First-principles data

r2SCAN gives an O atom (bonded to 1 Ga and 3 Zn; 3.45 Å from the defect) at an O vacancy (charge +2; the missing O was bonded to 1 Ga and 2 Zn; nearest metals Zn at 1.9 Å, Zn at 2.0 Å, Ga at 2.2 Å, Zn at 3.3 Å and Ga at 3.5 Å) in amorphous InGaZnO4 of low density (5.24 g/cm³) (remark: such values missed their lab check; a learned potential made the glass) a NQCC C_Q for ¹⁷O of 1.78 MHz and a quadrupolar asymmetry parameter ηQ of 0.59.